crystal, space group, functional, ΔHf [eV/atom]
MnCrVGe, "F-43m, #216", MACE-MPA-0 (machine-learned potential), -0.19